compound; symmetry; method; remark; relative total energy (P1 phase taken as zero) [meV/atom]
β-quartz SiO2; -; PBE; doubtful: it includes the strain energy of another functional's geometry; -24.82
cubic AlSb; #216; r2SCAN; doubtful: it includes the strain energy of another functional's geometry; -387.9